DFT results

formula; case; functional; ground-state multiplicity
gaseous Mn(EtCp)⁻; anion of: (ethylcyclopentadienyl)manganese; ωB97M-V//ωB97X-D3(BJ); 6